Computed values

r²SCAN predicts that zinc tungstate (ZnWO4) (P2/c) has a lowest optical phonon at the zone centre (negative if imaginary) of 87.16 cm⁻¹.
HSEsol predicts that LaScPt2Zn (I-4m2) (-1.5% biaxial strain in the (001) plane) has a lowest optical phonon at the zone centre (negative if imaginary) of 75.49 cm⁻¹.
GGA-PBEsol gives MgHgTe2 (Pmn21) (at 1 GPa) a lowest optical phonon at the zone centre (negative if imaginary) of 19.69 cm⁻¹.
GGA-PBEsol gives Pt3Ag2Cu (P-3m1) a lowest optical phonon at the zone centre (negative if imaginary) of 35.20 cm⁻¹, a resistivity from phonons at 300 K (in the basal plane) of 3.276 μΩ cm, a resistivity from phonons at 300 K (along c) of 4.601 μΩ cm, an electron-phonon coupling constant λ of 0.162 and an electrons' mean free path at 300 K of 27.43 nm.